Computed values

Compound  Symmetry  Case  Theory  Remark  Result
hexagonal Al6 Ca1 Pt4  P6̄m2  Hg-on-Al substitution (5-fold site), 1 in 18  optB88-vdW  doubtful: it includes the strain energy of another functional's geometry  substitution energy 2.11 eV
rhombohedral Ge6 Sn1  R3̄m  neutral Ge monovacancy (site 5 of 6), 42-atom cell  HSE06  -  density of states within about 0.4 eV of the Fermi level 0.134 states/eV per atom
trigonal Ba2 Ge3 Mg6  P31m  Ga-on-Ge substitution, 1 in 9  r²SCAN  -  substitution energy 0.62 eV
tetragonal As1 La1 Zr1  P4/nmm  (001) face, 8.2 Å film  r²SCAN  -  surface energy 0.67 J/m²
monoclinic Ca3 Si4 Zn2  C2/m  (010) face, 4.1 Å film  HSE06  doubtful: the k-mesh, or the interpolation on it, may be too coarse  work function 3.76 eV
orthorhombic Al3 Ga1 Ir2 Mn4 Pt2 Rh4  Fmm2  -  N12  doubtful: it includes the strain energy of another functional's geometry  formation energy -0.59 eV per atom
monoclinic Ba2 Se4 Si1  P2₁/m  Sn-on-Si substitution, 1 in 4  HSE06  -  lattice constant a 7.124 Å; lattice constant b 7.131 Å; lattice constant c 9.191 Å; mean distance from the doped site to its 4 nearest neighbours 2.503 Å; change in volume per atom 2.283 %
rhombohedral Bi1 Cl6 Li2 Rb1  R3̄  -  HSE06  -  electron effective mass 0.98 electron masses